{"formula": "Ruddlesden-Popper Sr2ZrO4", "sg": "#139", "case": "-4.5% biaxial strain in the (001) plane", "xc": "r2SCAN", "remark": "doubtful", "average electron effective mass [mₑ]": 0.50}
{"formula": "rhombohedral Si4C3", "sg": "#166", "xc": "PBEsol", "mean atomic volume [Å3/atom]": 10.9}